DFT results

crystal	space group	system	theory	min. optical phonon freq. at Γ (imag. as negative) [cm^-1]
CdLa3O	Pm-3m, cubic	uniaxial strain ∥ [110]: -1%	HSE06	73.04
Mg2SeTe	P4/mmm, tetragonal	-	LDA	41.28